Simulation summary

Formula; System; Theory; mag. moment on the SiF (atomic spheres, 8.34 fs) [μ_B]; mag. moment on the SiF (atomic spheres, 17.1 fs) [μ_B]; mag. moment on the SiF (atomic spheres, 27.6 fs) [μ_B]; mag. moment on the SiF (atomic spheres, 39.6 fs) [μ_B]; mag. moment on the SiF (atomic spheres, 53.1 fs) [μ_B]; mag. moment on the SiF (atomic spheres, 71.1 fs) [μ_B]
Si(110), with one H on each top Si atom, then modified (H replaced by F: 0.8 per nm²); recoil ejection of SiF from the surface, kick along the outward normal to the group SiF as a whole, which has 3 Si-Si bonds to the surface and whose Si lies 1.31 Å below the highest atom, 1.25 nm² cell at 0 K, one trajectory after a recoil of 10.1 eV; r2SCAN molecular dynamics; 0.00; 0.00; 0.00; 0.15; 0.08; 0.09